DFT results

Within r2SCAN, Sr3ScInSb4 in No. 9 is found to have a formation energy of -1.03 eV per atom.
Within r2SCAN+U, CuFe2O2F4 in P42nm is found to have a formation energy of -1.99 eV per atom.
Mo2CrB2 in No. 127 was studied in PBEsol, where its formation energy equals -0.50 eV per atom.
Within r2SCAN, CrIrO6 in No. 148 is found to have a formation energy of -0.96 eV per atom.
Ni3Ga2Ge in No. 191 was studied in r2SCAN, where its formation energy equals -0.37 eV per atom.
Within r2SCAN, SrMn2PtTe6 in Pm is found to have a formation energy of -0.72 eV per atom.
HgZn2O3 in No. 4 was studied in r2SCAN+rVV10, where its formation energy equals -1.24 eV per atom.
In2MoO3 in P1 was studied in r2SCAN, where its formation energy equals -1.53 eV per atom.
BiSb2Se5 in C2/m was studied in r2SCAN+rVV10, where its formation energy equals -0.27 eV per atom.
Be6BO6N in No. 160 was studied in r2SCAN, where its formation energy equals -2.69 eV per atom.
chalcopyrite CuAlS2 was studied in r2SCAN, where its formation energy equals -0.97 eV per atom.
Within r2SCAN, ZrNbWN5 in P4/mmm is found to have a formation energy of -0.96 eV per atom.